DFT results

With r²SCAN+rVV10, we obtain for rhombohedral Rb₂Zn₃F₈ [#166] a bulk modulus B of 49 GPa.

Calculations on triclinic MgSb₂(PO₄)₂(OH)₂ [#1] with DFT-r2SCAN yield a bulk modulus B of 34 GPa.

With DFT-r2SCAN, we obtain for tetragonal Pt₄Cu₃Sn [#139] a bulk modulus B of 205 GPa.

With DFT-r2SCAN, we obtain for orthorhombic YCoSn [#62] a bulk modulus B of 78 GPa.

Calculations on trigonal BaCu₂GeSe₄ [#152] with r²SCAN+rVV10 yield a bulk modulus B of 54 GPa.

Calculations on monoclinic gadolinium(III) iodide [#12] with r²SCAN+rVV10 yield a bulk modulus B of 11 GPa.

Calculations on triclinic PbMg₄Fe₃P₁₆O₄₈ [#2] with r²SCAN+U yield a bulk modulus B of 63 GPa.

Calculations on triclinic Ag₁₈MnN₆Se₅O₁₈ [#1] with DFT-r2SCAN yield a bulk modulus B of 56 GPa.

Calculations on trigonal Bi₃Ge₆MoO₁₈ [#143] with DFT-r2SCAN yield a bulk modulus B of 59 GPa.

With r²SCAN+rVV10, we obtain for triclinic barium zinc pyrophosphate [#2] a bulk modulus B of 69 GPa.

With r²SCAN+rVV10, we obtain for monoclinic PbGeS₂ [#11] a bulk modulus B of 33 GPa.

Calculations on LiGdZn2Ge2 [P-3m1] with DFT-r2SCAN yield a bulk modulus B of 74 GPa.

Calculations on orthorhombic Gd₄Mo₄O₁₁ [#55] with DFT-r2SCAN yield a bulk modulus B of 178 GPa.

With r²SCAN+U, we obtain for gamma-sodium ferrite a bulk modulus B of 72 GPa.

Calculations on orthorhombic CaPbTi₂O₆ [#38] with r²SCAN+U yield a bulk modulus B of 90 GPa.

Calculations on orthorhombic CoGaAl [#47] with DFT-r2SCAN yield a bulk modulus B of 135 GPa.